DFT results

Calculations on the etch step (*O)3SiF + H2O(g) → (*O)2SiF(OH) + *OH (H2O breaking the Si-O back bond; biaxially strained by +4%) on SiO2(101) surface in the α-cristobalite phase with a silanol number of 4.9 OH/nm² (single silanols) (supercell cross-section 1.76 nm²) with r2SCAN+rVV10 (remark: the reference surface relaxed to a lower form) yield a ZPE correction to the activation energy from the adsorbed state of -0.10 eV, a ZPE(TS) − ZPE(separated reactants) of 0.00 eV, a ΔZPE_ads (before reaction) of 0.11 eV and a zero-point energy difference, product minus isolated reactants of 0.08 eV.